First-principles data

With r²SCAN, we obtain for the (110) surface of Mg3VRh4 (P4/mmm) (4.3 Å film) a mean nearest-neighbor separation of 2.516 Å, a distance between the top and bottom atomic planes of the slab of 3.393 Å and a separation of the closest pair of atoms of 2.350 Å. Calculations on a sheet of orthorhombic Sb2Se3 (Pnma) (2 layers) with rev-vdW-DF2 yield a mean nearest-neighbor separation of 2.687 Å, a separation of the outermost nuclei along the surface normal of 11.35 Å and a mean interlayer spacing ⟨d⟩ of 6.058 Å. Calculations on a (110) film of TiTaMoIr (about 9 Å thick, with Ni for the outermost Ir) with GGA-PBEsol yield a mean nearest-neighbor separation of 2.587 Å, a separation of the outermost nuclei along the surface normal of 6.529 Å and a dNN between a substituted site and the rest of the film of 2.492 Å. Calculations on a (11-20)-oriented surface of TlYGeBr6 (P312) (t_film = 7.2 Å) with HSE06 yield a mean nearest-neighbor separation of 2.673 Å, a distance between the top and bottom atomic planes of the slab of 6.483 Å and a separation of the closest pair of atoms of 2.442 Å. With HSE06, we obtain for a (010)-oriented surface of Al2In3P3Sb2 (Cm) (t_film = 4.2 Å) a mean nearest-neighbor separation of 2.445 Å, a distance between the top and bottom atomic planes of the slab of 3.581 Å and a separation of the closest pair of atoms of 2.290 Å. Calculations on the (110) surface of Zr5RuCo4 (P4/mmm) (4.5 Å film) with r²SCAN yield a mean nearest-neighbor separation of 2.530 Å, a distance between the top and bottom atomic planes of the slab of 2.320 Å and a separation of the closest pair of atoms of 2.504 Å. Calculations on a (010)-oriented surface of AlIn2P3 (Cm) (t_film = 18.3 Å) with HSE06 yield a mean nearest-neighbor separation of 2.426 Å, a distance between the top and bottom atomic planes of the slab of 16.87 Å and a separation of the closest pair of atoms of 2.334 Å. With GGA-PBEsol, we obtain for the (11-20) surface of β-USi2 (P6/mmm) (6.0 Å film) a mean nearest-neighbor separation of 2.508 Å, a distance between the top and bottom atomic planes of the slab of 4.134 Å and a separation of the closest pair of atoms of 2.313 Å. Calculations on the (100) surface of SrCuIn3 (I4mm) (9.0 Å film) with r²SCAN yield a mean nearest-neighbor separation of 2.782 Å, a distance between the top and bottom atomic planes of the slab of 7.234 Å and a separation of the closest pair of atoms of 2.609 Å. With GGA-PBEsol, we obtain for a (11-20)-oriented surface of TlRuF6 (R-3m) (t_film = 3.8 Å) a mean nearest-neighbor separation of 1.979 Å, a distance between the top and bottom atomic planes of the slab of 2.599 Å and a separation of the closest pair of atoms of 1.864 Å. With r²SCAN, we obtain for the (100) surface of ZrPd6Au2 (C2/m) (16.8 Å film) a mean nearest-neighbor separation of 2.743 Å, a distance between the top and bottom atomic planes of the slab of 15.58 Å and a separation of the closest pair of atoms of 2.637 Å. Calculations on the (110) surface of Hf2ZrC3 (I4/mmm) (4.6 Å film) with r²SCAN yield a mean nearest-neighbor separation of 2.202 Å, a distance between the top and bottom atomic planes of the slab of 2.242 Å and a separation of the closest pair of atoms of 2.190 Å.